HSE06 on r2SCAN geometries run on amorphous InGaZnO4 of low density (5.53 g/cm³), H atom (neighbours Ga at 1.67 Å (which has 4 O), In at 2.00 Å (5 O); nearest O at 2.46 and 2.53 Å) at an O vacancy holding one H (charge 0; as H on metal; the missing O was bonded to 3 In and 1 Ga; nearest metals Ga at 1.9 Å, In at 2.3 Å, In at 2.5 Å, In at 2.8 Å and In at 2.9 Å) (remark: a learned potential made the glass; this form is never the stable one in HSE06) finished: local s spin magnetization inside the PAW sphere = 0.005 electrons